Sc2GeTe4 in P-1, (001) surface, 12.8 Å film
functional: HSE06
ionization potential: 5.2 eV

Cs2KIrF6 in Fm-3m, (110) surface, 12.8 Å film
functional: optPBE-vdW
ionization potential: 3.9 eV

CsNaCd2Sb2 in P-3m1, #164, (11-20) face, 9.7 Å film
functional: r2SCAN-L
ionization potential: 3.5 eV

CuGa2AsTe2 in I-4m2, #119, (100) face, 8.3 Å film
functional: MS0
ionization potential: 4.1 eV

KCrS2 in P-3m1, #164, (11-20) face, 5.4 Å film
functional: mBEEF
ionization potential: 3.9 eV

ordered MgSe0.8Te0.2 in I-4m2, #119, (100) face, 4.3 Å film
functional: HSE12s
ionization potential: 6.3 eV

Sn2HfF8 in C2/m, #12, nanosheet, 2 layers
functional: HSE06
ionization potential: 7.2 eV

In2GaP2As in Cm, #8, (010) face, 8.2 Å film
functional: r2SCAN+D3(BJ)-ATM
ionization potential: 5.3 eV

ScAsTe in Pnma, #62, (010) face, 7.8 Å film
functional: HISS
ionization potential: 5.2 eV

HfSeTe in Cm, #8, nanosheet, 2 layers
functional: HISS
remark: doubtful: this k-mesh is coarse for a metal
ionization potential: 5.4 eV

Cs2Zn2STe2 in C2/m, #12, (110) face, 8.2 Å film
functional: PBEsol
ionization potential: 3.9 eV

LiInS2 in Pna21, #33, (100) face, 3.4 Å film
functional: PBEsol
ionization potential: 6.2 eV

In3Al2N2P3 in R3m, #160, (11-20) face, 3.8 Å film
functional: HSE06
ionization potential: 6.2 eV

K2VBr6 in C2/m, #12, (001) face, 11.8 Å film
functional: r2SCAN+D3(BJ)-ATM
ionization potential: 6.1 eV

InGaWO6 in P-421m, #113, (100) face, 9.4 Å film
functional: HISS+SOC
ionization potential: 9.3 eV

LaLuO3 in P3m1, #156, (11-20) face, 7.5 Å film
functional: r²SCAN
ionization potential: 4.3 eV